DFT results

With MS-B86bl, we obtain for ordered Sn₀.₁₈₇₅Ge₀.₀₆₂₅Si₀.₇₅ (space group Cm, no. 8) a density of states within about 0.4 eV of the Fermi level of 0.101 states/eV per atom.
Calculations on ZnMnAsO (space group P4mm, no. 99) with PBEsol+DMFT yield a largest lasting moment of a d shell in the paramagnet of 4.610 μB and a largest instantaneous moment of a d shell of 4.653 μB.